First-principles data

a substrate-free HfO2 film 6 cation layers thick, cut parallel to the (100) plane of the monoclinic P21/c crystal (adsorbate density 1 HCl/27 Å² on each face) was studied in r²SCAN+rVV10 (remark: not checked against measurements; sensitive to the arrangement of H), where its unsigned vacuum potential jump ΔV_vac between opposite faces equals 0.01 eV and its ionisation energy change ΔIE from the bare film (bulk band-edge reference, two-face average) equals 0.77 eV.